First-principles data

* an isolated pair of neutral Li and Kr atoms, lowest electronic state found, the interaction energy over the bare nuclei's repulsion: scalar-relativistic r2SCAN (remark: not checked against measurements) φ(r = 2.4 Å) 0.000398, φ(r = 2.6 Å) 0.000275, φ(r = 2.8 Å) 0.000204, φ(r = 3 Å) 0.000152, φ(r = 3.25 Å) 9.64e-05
* free pair of neutral nickel and cesium atoms, lowest electronic state found, the interaction energy over the bare nuclei's repulsion: scalar-relativistic r2SCAN (remark: not checked against measurements) φ(r = 1.3 Å) 0.00214, φ(r = 1.4 Å) 0.00142, φ(r = 1.5 Å) 0.000912, φ(r = 1.6 Å) 0.000558, φ(r = 1.8 Å) 0.000152, φ(r = 2 Å) -1.65e-05
* free pair of neutral hydrogen and osmium atoms, lowest electronic state found, the interaction energy over the bare nuclei's repulsion: scalar-relativistic r2SCAN (remark: not checked against measurements) φ(r = 0.3 Å) 0.139, φ(r = 0.35 Å) 0.112, φ(r = 0.4 Å) 0.0908
* free pair of neutral chlorine and calcium atoms, lowest electronic state found, the interaction energy over the bare nuclei's repulsion: scalar-relativistic r2SCAN (remark: not checked against measurements) φ(r = 0.15 Å) 0.360, φ(r = 0.2 Å) 0.275, φ(r = 0.25 Å) 0.220, φ(r = 0.3 Å) 0.180, φ(r = 0.35 Å) 0.144, φ(r = 0.4 Å) 0.117
* free pair of neutral nickel and lead atoms, lowest electronic state found, the interaction energy over the bare nuclei's repulsion: scalar-relativistic r2SCAN (remark: not checked against measurements; lacks spin-orbit coupling, which matters here) φ(r = 1 Å) 0.00580, φ(r = 1.1 Å) 0.00403, φ(r = 1.2 Å) 0.00277, φ(r = 1.3 Å) 0.00189, φ(r = 1.4 Å) 0.00128, φ(r = 1.5 Å) 0.000842
* free pair of neutral neon and zirconium atoms, lowest electronic state found, the interaction energy over the bare nuclei's repulsion: scalar-relativistic r2SCAN (remark: not checked against measurements; r2SCAN's free Zr atom has a configuration that isn't the lowest in CCSD(T)) φ(r = 0.8 Å) 0.0225, φ(r = 0.9 Å) 0.0160, φ(r = 1 Å) 0.0116, φ(r = 1.1 Å) 0.00852, φ(r = 1.2 Å) 0.00622, φ(r = 1.3 Å) 0.00448
* free pair of neutral tungsten and gold atoms, lowest electronic state found, the interaction energy over the bare nuclei's repulsion: scalar-relativistic r2SCAN (remark: not checked against measurements; lacks spin-orbit coupling, which matters here) φ(r = 1.8 Å) 0.000122, φ(r = 2 Å) 5.45e-06, φ(r = 2.2 Å) -5.07e-05, φ(r = 2.4 Å) -7.41e-05
* free pair of neutral tellurium and xenon atoms, lowest electronic state found, the interaction energy over the bare nuclei's repulsion: scalar-relativistic r2SCAN (remark: not checked against measurements) φ(r = 3.75 Å) -4.43e-07
* free pair of neutral magnesium and bismuth atoms, lowest electronic state found, the interaction energy over the bare nuclei's repulsion: scalar-relativistic r2SCAN (remark: not checked against measurements; lacks spin-orbit coupling, which matters here) φ(r = 1.6 Å) 0.00148, φ(r = 1.8 Å) 0.000782, φ(r = 2 Å) 0.000362, φ(r = 2.2 Å) 0.000121, φ(r = 2.4 Å) -6.18e-07, φ(r = 2.6 Å) -7.52e-05
* an isolated pair of neutral Sn and Hg atoms, lowest electronic state found, the interaction energy over the bare nuclei's repulsion: scalar-relativistic r2SCAN (remark: not checked against measurements) φ(r = 1.5 Å) 0.00102, φ(r = 1.6 Å) 0.000704, φ(r = 1.8 Å) 0.000322, φ(r = 2 Å) 0.000131, φ(r = 2.2 Å) 3.76e-05, φ(r = 2.4 Å) -6.02e-06
* free pair of neutral cobalt and platinum atoms, lowest electronic state found, the interaction energy over the bare nuclei's repulsion: scalar-relativistic r2SCAN (remark: not checked against measurements) φ(r = 0.35 Å) 0.0866, φ(r = 0.4 Å) 0.0670, φ(r = 0.45 Å) 0.0528, φ(r = 0.5 Å) 0.0422, φ(r = 0.6 Å) 0.0271, φ(r = 0.7 Å) 0.0171
* free pair of neutral carbon and neon atoms, lowest electronic state found, the interaction energy over the bare nuclei's repulsion: scalar-relativistic r2SCAN (remark: not checked against measurements) φ(r = 2.2 Å) 0.000126, φ(r = 2.4 Å) 8.11e-06
* free pair of neutral cobalt and gold atoms, lowest electronic state found, the interaction energy over the bare nuclei's repulsion: scalar-relativistic r2SCAN (remark: not checked against measurements) φ(r = 0.35 Å) 0.0865, φ(r = 0.4 Å) 0.0670, φ(r = 0.45 Å) 0.0530, φ(r = 0.5 Å) 0.0424, φ(r = 0.6 Å) 0.0272, φ(r = 0.7 Å) 0.0173
* free pair of neutral magnesium and silicon atoms, lowest electronic state found, the interaction energy over the bare nuclei's repulsion: scalar-relativistic r2SCAN (remark: not checked against measurements) φ(r = 0.8 Å) 0.0343, φ(r = 0.9 Å) 0.0249, φ(r = 1 Å) 0.0188, φ(r = 1.1 Å) 0.0146, φ(r = 1.2 Å) 0.0115, φ(r = 1.3 Å) 0.00917
* free pair of neutral fluorine and bismuth atoms, lowest electronic state found, the interaction energy over the bare nuclei's repulsion: scalar-relativistic r2SCAN (remark: not checked against measurements) φ(r = 0.25 Å) 0.169, φ(r = 0.3 Å) 0.131, φ(r = 0.35 Å) 0.103, φ(r = 0.4 Å) 0.0828, φ(r = 0.45 Å) 0.0672, φ(r = 0.5 Å) 0.0548
* an isolated pair of neutral Mn and Rb atoms, lowest electronic state found, the interaction energy over the bare nuclei's repulsion: scalar-relativistic r2SCAN (remark: not checked against measurements) φ(r = 0.6 Å) 0.0391, φ(r = 0.7 Å) 0.0270, φ(r = 0.8 Å) 0.0185, φ(r = 0.9 Å) 0.0126, φ(r = 1 Å) 0.00886, φ(r = 1.1 Å) 0.00626